Computed values

ωB97M-V//PBE0-D3(BJ) predicts that the gas-phase reaction AlMe(NMe2)2 → Al(NMe2)2 + Me (remark: not checked against measurements) has a BDE_298 of 367.5 kJ/mol, a free energy change ΔG for the reaction at 298 K, 1 bar of 323 kJ/mol, a free energy change ΔG for the reaction at 500 K, 1 bar of 291 kJ/mol and a free energy change ΔG for the reaction at 700 K, 1 bar of 260 kJ/mol. CCSD(T)//PBE0-D3(BJ) gives the gas-phase reaction AsH2Et → AsH2 + Et a BDE_298 of 254.8 kJ/mol.